We ran DFT (r2SCAN) on BaWO4 (barium tungsten oxide) in I4_1/amd and found that its formation enthalpy is -2.83 eV/atom. When BaWO4 (I41/a) is measured, the formation enthalpy is -407.7 kcal/mol (298 K).

When GdU2O5F in Imm2 is calculated with DFT (r2SCAN), the cell volume per atom is 13.7 A^3/atom.